Q: What does DD-r2SCAN give for arsenic at the silicon position adjacent to nitrogen at the oxygen position in quartz (SiO2) [P3_221] (lowest-energy configuration for each charge state) (remark: the supercell may bias an open shell's anisotropy; not checked against measurements)?
A: The linear strain dependence of the formation energy under in-plane biaxial tension on (001), defect charge +1, Fermi level pinned at the valence band edge is 27 meV/%, the strain derivative of the defect formation energy for uniaxial stress along [100] (tensile strain positive), charge state +1, E_F at the VBM, minimum over defect orientations is 3 meV/% and the strain coefficient of the formation energy (tension positive) for uniaxial loading along [100] with free lateral relaxation, most positive over orientations, charge +1, Fermi level at E_V is 26 meV/%.

Task: estimate the DFT (LDA) result for polar orthorhombic (Pca21) HfO2 with Y on 6.25% of the cation sites, Gd on 6.25% of the cation sites and compensating vacancies on 3.12% of the O sites (stress-free, one quasi-random Hf28Y2Gd2O62 cell) (remark: not checked against measurements).
Answer: a-axis lattice parameter 5.195 Å, unit-cell edge b 5.019 Å and c-axis lattice parameter 5.066 Å

Q: What does r2SCAN+rVV10 give for Ta,N-codoped polar orthorhombic Hf0.5Zr0.5O2 (Pca2₁) with Ta on 6.25% of cation sites and N on 3.12% of anion sites (zero stress, one Hf15Zr15Ta2O62N2 special quasirandom structure (SQS))?
A: The ECN(Ta) is 6.5, the d_mean(Ta), bond length is 2.060 Å, the ECN(Hf) is 6.8, the d_mean(Hf), bond length is 2.133 Å, the ECN(Zr) is 6.7 and the d_mean(Zr), bond length is 2.147 Å.

Q: What does DD-PBE0 give for oxygen vacancy in amorphous indium–gallium oxide (In:Ga atomic ratio 1:1) (180-atom model no. 5, E_F = E_CBM, chemical potential from ½O2) (remark: a learned potential made the glass; not checked against measurements)?
A: The minimum formation energy among the sites for charge +2 is 2.98 eV and the minimum formation energy among the sites for charge 0 is 2.61 eV.

Q: What does PBEsol at r2SCAN's lattice give for an interstitial fluorine atom in alpha-GaN (C1-symmetric defect with net charge +1)?
A: The F–N bond length at the defect is 1.513 Å.

Task: estimate the DFT-PBEsol result for the tetragonal P42/nmc phase of HfO2 with Y (12.5% of cation sites) and Ti (6.25% of cation sites), charge-balanced by vacancies on 3.12% of the O sublattice (zero stress, one Hf26Y4Ti2O62 special quasirandom structure (SQS)) (remark: not checked against measurements; the tetragonal cell is distorted, and is tetragonal only on average).
Answer: average ion-clamped dielectric constant ε_∞ 5.14

Task: estimate the B3LYP-D4/C-PCM result for the first transition state for Si–N bond cleavage in Si(NH2)3-NHBH2 (SiBN cluster model) by H3PO4 in water (3 further explicit waters, etchant at 1 mol/L, associative path; at this point: Si-O forms and H transfer).
Answer: Si–N_LG distance (LG: leaving group) 1.728 Å, imag. freq. (abs. value) 93 1/cm, length of the forming Si–O bond 2.503 Å and angle between the forming bond and the leaving-group bond 78 °

Q: What does r2SCAN+rVV10//rev-vdW-DF2 give for dissociation of adsorbed CH2NH2 into CHNH2* and H* on Si-terminated t-WSi2(112) (tetragonal) (remark: the same calculation in rev-vdW-DF2 missed its lab check; the barrier may be too low, as DFT didn't follow the whole path)?
A: The activation energy (E_a) relative to the adsorbed reactant state is 1.24 eV.

Q: What does rev-vdW-DF2 give for the surface step CH3C(O)2CHC(CH2)O* + O* → CH3C(O)2CHC(CH)O* + OH* on the (110) face of molybdenum (remark: not checked against measurements)?
A: The reaction energy for separately adsorbed reactants and products is 0.87 eV.

Task: estimate the r2SCAN+rVV10//rev-vdW-DF2 result for the reaction CH2C(CH)NC(CH3)NC(CH2)CH2* → CH2C(CH2)NC(CH3)NCCH2* + CH* on Ni-terminated δ-Ni2Si(100) (axes b < a < c) (remark: the same calculation in rev-vdW-DF2 missed its lab check).
Answer: activation energy (E_a) relative to the adsorbed reactant state 1.50 eV

Q: What does r2SCAN+rVV10 give for the antipolar Pbca phase of Hf0.5Zr0.5O2 with Al and P substituted on 9.38% and 9.38% of the cation sites, respectively (zero stress, one Hf13Zr13Al3P3O64 special quasirandom structure (SQS)) (remark: not checked against measurements)?
A: The relative energy with respect to the monoclinic phase is 146.5 meV per formula unit.

Q: What does r2SCAN+rVV10 give for the etch step *NbO + *Cl → NbOCl(g) (the Nb is an adatom, and takes Cl from the terrace) on Nb(110) with 3.3×10¹⁴ cm⁻² Cl adsorbed on the terrace (1.23 nm² surface cell)?
A: The r(Nb-Cl) at the TS, bond formed is 3.25 Å, the Nb–Cl separation at the saddle point (shortest of 3 bonds broken in the reaction) is 2.55 Å, the length of the longest of 3 scissile Nb-Cl bonds in the transition-state geometry is 3.47 Å and the ω_imag at the TS, lower bound on its absolute value is 97 1/cm.

Q: What does r2SCAN-D4/SMD//B3LYP-D4 with 12 explicit outer waters give for the aqueous conversion of [Ti(OH)4(H2O)2] and C2H6O2 into [Ti(C2H5O2)(OH)3] with elimination of 3 H2O (ligand, in any protonation state: ethylene glycol) (remark: not checked against measurements, and ωB97M-V/SMD's mean absolute error on binding constants is 1.8 log units)?
A: The base-10 logarithm of the equilibrium constant at 25 °C is 3.5.

Task: estimate the HISS result for an O vacancy in amorphous In-Zn oxide (In:Zn = 1:5) (mean over sites) (remark: a learned potential made the glass; not checked against measurements; only 5 of 24 sites gave a value; in r2SCAN it would probably ionise first at most sites; a larger cell would probably lower r2SCAN's barrier at most sites).
Answer: lowest single-hop vacancy migration barrier, charge 0 1.43 eV

Q: What does ωB97M-V//ωB97X-D3(BJ) give for the gas-phase dissociative electron attachment e⁻ + Ga(iPr) → Ga⁻ + iPr (remark: not checked against measurements; an atom's spin-orbit lowering may be too small)?
A: The thermochemical reaction threshold ΔE(0 K) is 2.03 eV.

Task: estimate the rev-vdW-DF2 result for the band of the Hf-Cl stretch of Cl bonded to Hf (mixed with the motion of the slab's own bonds; the lower in wavenumber of 2 such; one mode per cell) at the reacting site after the step HfCl4 → HfCl3* + Cl* on clean Si(100)-p(2×2) with buckled dimers (cell area 1.2 nm²) (remark: not checked against measurements; the product may have lower forms; less sure, as it couples to atoms that were held).
Answer: IR intensity per cell with the field normal to the surface 0.5 km/mol